Task: estimate the PBE0-D3(BJ)//ωB97X-D3(BJ) result for electron-impact dissociative attachment of SiH(NSi2H6) gas forming Si(NSi2H6) and H⁻ (remark: not checked against measurements).
Answer: minimum energy thermochemically required for the reaction at 0 K 2.45 eV

Task: estimate the B2GP-PLYP-D3(BJ)//ωB97X-D3(BJ) result for the electron-impact fragmentation of LuI3 gas into the cation LuI2⁺ and the atomic anion I⁻ (remark: not checked against measurements).
Answer: minimum energy thermochemically required for the reaction at 0 K 7.68 eV

Task: estimate the CCSD(T)//ωB97X-D3(BJ) result for electron-impact dissociative attachment of SnH2Cl2 gas forming SnHCl2 and H⁻ (remark: not checked against measurements).
Answer: minimum energy thermochemically required for the reaction at 0 K 2.36 eV

Q: What does ωB97M-V//ωB97X-D3(BJ) give for the formation of the NH3⁺/BCl⁻ ion pair in electron collisions with free BCl(NH3) molecules (remark: not checked against measurements)?
A: The minimum energy thermochemically required for the reaction at 0 K is 10.46 eV.

Q: What does PBE0-D3(BJ)//ωB97X-D3(BJ) give for the gas-phase ion-pair formation e⁻ + InF3(py) → InF3⁻ + pyridine⁺ + e⁻ (py: pyridine) (remark: not checked against measurements)?
A: The minimum energy thermochemically required for the reaction at 0 K is 8.02 eV.

Task: estimate the PBE0-D3(BJ)//ωB97X-D3(BJ) result for the gas-phase dissociative ionization e⁻ + 4-FC6H4NH2 → C6H6N (SMILES Nc1cc[c]cc1) + F⁺ + 2 e⁻ (parent molecule: 4-fluoroaniline).
Answer: minimum energy thermochemically required for the reaction at 0 K 22.79 eV

Task: estimate the r2SCAN-D4//ωB97X-D3(BJ) result for the gas-phase ion-pair formation e⁻ + CF3CF2CHF2 → n-C3F7⁺ + H⁻ + e⁻ (parent molecule: 1,1,1,2,2,3,3-heptafluoropropane) (remark: not checked against measurements).
Answer: minimum energy thermochemically required for the reaction at 0 K 12.59 eV

Q: What does r2SCAN-D4//ωB97X-D3(BJ) give for the electron-attachment-induced fragmentation of vapor-phase SiClBr2 into SiBr2⁻ and neutral Cl (remark: not checked against measurements)?
A: The minimum energy thermochemically required for the reaction at 0 K is 1.55 eV.

Task: estimate the r2SCAN-D4//ωB97X-D3(BJ) result for the gas-phase ion-pair formation e⁻ + SnMe3F → SnMe3⁺ + F⁻ + e⁻ (remark: not checked against measurements).
Answer: minimum energy thermochemically required for the reaction at 0 K 8.40 eV

Q: What does ωB97M-V//ωB97X-D3(BJ) give for the SiF2(NCO) + F⁺ + 2e⁻ channel in the electron ionization of gas-phase SiF3(NCO) (remark: not checked against measurements)?
A: The minimum energy thermochemically required for the reaction at 0 K is 24.46 eV.

Q: What does r2SCAN-D4//ωB97X-D3(BJ) give for the gas-phase dissociative electron attachment e⁻ + Hmmp → mmp⁻ + H (parent molecule: 1-methoxy-2-methyl-2-propanol, mmp: 1-methoxy-2-methyl-2-propoxyl radical) (remark: not checked against measurements)?
A: The minimum energy thermochemically required for the reaction at 0 K is 2.43 eV.

Task: estimate the CCSD(T)//ωB97X-D3(BJ) result for the gas-phase dissociative electron attachment e⁻ + SiH(OMe)3 → SiH(OMe)2 + OCH3⁻ (remark: not checked against measurements).
Answer: minimum energy thermochemically required for the reaction at 0 K 3.76 eV

Q: What does PBE0-D3(BJ)//ωB97X-D3(BJ) give for the gas-phase dissociative electron attachment e⁻ + CH2FCl → CHFCl + H⁻ (remark: not checked against measurements)?
A: The minimum energy thermochemically required for the reaction at 0 K is 3.42 eV.

Q: What does PBE0-D3(BJ)//ωB97X-D3(BJ) give for the gas-phase dissociative electron attachment e⁻ + Et2S → CH3CH2S⁻ + C2H5 (parent molecule: diethyl sulfide) (remark: not checked against measurements)?
A: The minimum energy thermochemically required for the reaction at 0 K is 1.17 eV.

Task: estimate the r2SCAN-D4//ωB97X-D3(BJ) result for the gas-phase dissociative electron attachment e⁻ + CdMe2 → CdMe⁻ + CH3 (remark: not checked against measurements).
Answer: minimum energy thermochemically required for the reaction at 0 K 1.58 eV

Q: What does B2GP-PLYP-D3(BJ)//ωB97X-D3(BJ) give for the gas-phase dissociative electron attachment e⁻ + Hf(OtBu)3 → Hf(OtBu)2 + OtBu⁻ (remark: not checked against measurements)?
A: The minimum energy thermochemically required for the reaction at 0 K is 3.22 eV.